{"formula": "the reaction CHCHO* → C2H2* + O* on Rh(211)", "xc": "rev-vdW-DF2", "C-O distance in the transition state (breaking bond) [Å]": 1.90, "magnitude of the transition state's imaginary frequency (rigid slab) [cm-1]": 469, "net Bader charge on the adsorbate in the transition state [e]": -0.81, "zero-point correction to the forward barrier [eV]": -0.06}
{"formula": "the reaction OCHNCH(O)CO* → OCHNCHCO* + O* on Cu(111)", "xc": "rev-vdW-DF2", "C-O distance in the transition state (breaking bond) [Å]": 1.96, "magnitude of the transition state's imaginary frequency (rigid slab) [cm-1]": 328, "net Bader charge on the adsorbate in the transition state [e]": -1.60, "zero-point correction to the forward barrier [eV]": -0.06}
{"formula": "dissociation of adsorbed CO into C and O adatoms on Mo(110) at an initial O coverage of 10.7 nm⁻²", "case": "slab area 1.12 × 10⁻¹⁴ cm² per cell", "xc": "rev-vdW-DF2", "remark": "the layer has a lower arrangement that the search missed; the layer rearranges into a higher form than its reference, and a lower one may exist", "C-O distance in the transition state (breaking bond) [Å]": 1.75, "magnitude of the transition state's imaginary frequency (rigid slab) [cm-1]": 505, "net Bader charge on the adsorbate in the transition state [e]": -1.80, "zero-point correction to the forward barrier [eV]": -0.05}
{"formula": "the reaction CH2OH* → CH2* + OH* on Al-terminated γ-TiAl(110)", "xc": "rev-vdW-DF2", "C-O distance in the transition state (breaking bond) [Å]": 1.84, "magnitude of the transition state's imaginary frequency (rigid slab) [cm-1]": 406, "net Bader charge on the adsorbate in the transition state [e]": -1.32, "zero-point correction to the forward barrier [eV]": -0.09}
{"formula": "the reaction CH3C(O)CHC(CH2)O* → CH3CCHC(CH2)O* + O* on Co/Si-terminated CoSi(100) precovered with 15.4 Si per nm²", "case": "1.17 nm² cell", "xc": "rev-vdW-DF2", "remark": "the surface itself rearranges; the layer rearranges into a higher form than its reference, and a lower one may exist", "C-O distance in the transition state (breaking bond) [Å]": 1.91, "magnitude of the transition state's imaginary frequency (rigid slab) [cm-1]": 345, "net Bader charge on the adsorbate in the transition state [e]": -3.18, "zero-point correction to the forward barrier [eV]": -0.09}